Simulation summary

oxygen vacancy in amorphous indium–gallium–zinc oxide (In:Ga:Zn atomic ratio 2:1:3), 162-atom sample no. 1; HSE06 (relaxed in HSE06) (remark: a learned potential made the glass; not checked against measurements; corrected for the glass's own relaxation); percolation barrier for migration, referenced to the deepest site, charge +2 1.74 eV
bare C54-TiSi2(001), C atom (in C8H21N2Si; bonded to 3 H and C; one of 6 alike) of reacted SiH2(NHtBu)2 (split into C8H21N2Si (on Si and Ti) and H (on Si)), coverage 0.64 per nm²; r²SCAN ΔSCF on r²SCAN+rVV10 geometries (remark: not checked against measurements; the thin slab distorts; the surface is metastable, as it has a lower form; other products may be lower; the hole is probably overscreened in this small cell); core-level C 1s binding-energy shift (relative to C bonded to 3 H and C in gaseous SiH2(NHtBu)2, after adding the adsorbate-free surface's work function) -1.11 eV; final-state (screening) part of the C 1s shift (relative to C bonded to 3 H and C in gaseous SiH2(NHtBu)2, after adding the adsorbate-free surface's work function) -1.83 eV